First-principles data

Task: estimate the r2SCAN result for monoclinic Cl1 Cs1 F1 I1 (space group Cm).
Answer: net magnetic moment μ 0.00 Bohr magnetons per atom

Q: What does r²SCAN+rVV10 give for trigonal Ca1 Ge1 I4 La2 (space group P-3m1)?
A: The net magnetic moment μ is 0.00 Bohr magnetons per atom.

Task: estimate the r2SCAN result for Pd5HgIn4 (space group R-3m).
Answer: net magnetic moment μ 0.00 Bohr magnetons per atom

Q: What does r²SCAN+rVV10 give for rhombohedral Ca1 Ge2 P2 (space group R-3m)?
A: The net magnetic moment μ is 0.00 Bohr magnetons per atom.